Calculated properties

Task: estimate the r2SCAN meta-GGA result for the (100) GaGePt₂Sr surface (#129) (4.3 Å film).
Answer: surface formation energy 0.9 J/m^2

Task: estimate the HSE12s result for the (100) Au₆Hf₂Ru surface (#12) (12.0 Å film) (remark: doubtful: it includes the strain energy of another functional's geometry).
Answer: surface formation energy 1.3 J/m^2

Q: What does DFT (PBEsol) give for the (100) Na₂O₄PTl surface (#121) (8.4 Å film)?
A: The surface formation energy is 0.5 J/m^2.

Task: estimate the DFT (PBEsol) result for the (001) AuInTe₂ surface (#121) (13.8 Å film).
Answer: surface formation energy 0.1 J/m^2

Task: estimate the rVV10 result for the (100) CuOPU surface (#129) (3.7 Å film).
Answer: surface formation energy 1.3 J/m^2

Task: estimate the DFT-LDA result for the (11-20) surface of delafossite PdCoO2 (R-3m) (5.6 Å film) (remark: doubtful: it includes the strain energy of another functional's geometry).
Answer: surface formation energy 2.1 J/m^2

Task: estimate the HSE06 hybrid DFT result for the (100) AgRh₂Zr₂ surface (#127) (3.7 Å film) (remark: doubtful: it includes the strain energy of another functional's geometry).
Answer: surface formation energy 1.9 J/m^2

Q: What does PET-OMAD-S (machine-learned potential) give for the (11-20) Al₂In surface (#164) (4.5 Å film)?
A: The surface formation energy is 0.7 J/m^2.

Task: estimate the vdW-DF-cx result for the (010) surface of Rh2B (Pnma) (5.7 Å film) (remark: doubtful: it includes the strain energy of another functional's geometry).
Answer: surface formation energy 2.5 J/m^2

Q: What does DFT (PBEsol) give for the (110) AlGaPtSc surface (#36) (11.5 Å film)?
A: The surface formation energy is 1.9 J/m^2.

Task: estimate the HSE06 hybrid DFT result for the (10-11) hcp ruthenium surface (10.2 Å film) (remark: doubtful: it includes the strain energy of another functional's geometry).
Answer: surface formation energy 3.3 J/m^2

Task: estimate the DFT-LDA result for the (10-10) MgPb₂S₂Se surface (#164) (14.0 Å film) (remark: doubtful: it includes the strain energy of another functional's geometry).
Answer: surface formation energy 0.6 J/m^2

Q: What does TM give for the (100) CaK₂S₄Sn₂ surface (#12) (6.5 Å film) (remark: doubtful: it includes the strain energy of another functional's geometry)?
A: The surface formation energy is 0.3 J/m^2.

Q: What does DFT (PBEsol) give for the (110) surface of CaO4 (P2/m) (9.1 Å film)?
A: The surface formation energy is 0.4 J/m^2.

Q: What does HSE06 hybrid DFT give for the (100) CdHgS₃Zn surface (#4) (6.0 Å film)?
A: The surface formation energy is 0.3 J/m^2.

Q: What does DFT (PBEsol) give for the (11-20) AgPt₃ surface (#166) (5.5 Å film)?
A: The surface formation energy is 2.1 J/m^2.

Q: What does DFT (PBEsol) give for the (0001) Bi₂NTi₆ surface (#164) (14.4 Å film)?
A: The surface formation energy is 1.6 J/m^2.

Task: estimate the DFT-LDA result for the (100) GeO₈Sc₄ surface (#12) (15.1 Å film) (remark: doubtful: it includes the strain energy of another functional's geometry).
Answer: surface formation energy 1.2 J/m^2

Task: estimate the DFT-LDA result for the (110) Co₃Ni₂Si₅ surface (#123) (7.9 Å film) (remark: doubtful: it includes the strain energy of another functional's geometry).
Answer: surface formation energy 1.1 J/m^2

Task: estimate the r2SCAN meta-GGA result for the (001) Ga₂N₅Sc₃ surface (#71) (7.7 Å film).
Answer: surface formation energy 2.8 J/m^2

Task: estimate the r2SCAN meta-GGA result for the (100) CePd₂Si₂ surface (#139) (4.1 Å film) (remark: doubtful: it includes the strain energy of another functional's geometry).
Answer: surface formation energy 1.5 J/m^2

Task: estimate the r2SCAN meta-GGA result for the (100) GeLaNNi₂ surface (#63) (7.3 Å film).
Answer: surface formation energy 1.6 J/m^2

Task: estimate the r2SCAN meta-GGA result for the (100) Cd₂Hg₂Te₅Zn surface (#119) (9.1 Å film).
Answer: surface formation energy 0.2 J/m^2

Q: What does DFT (PBEsol) give for the (110) BrF₂HgRb surface (#11) (7.8 Å film)?
A: The surface formation energy is 0.1 J/m^2.